Computed values

PBEsol on rescaled r2SCAN geometries gives the Si_Mo + O_i defect complex in molybdenum (Mo) in Im-3m (3.30 Å pair in a 108-site cell, 2 host atoms common to both first shells, O–Mo coordination number 4) (remark: not checked against measurements; the interaction reaches far, so further shells and periodic images may matter) an E<sub>b</sub> (positive if bound) of 0.143 eV.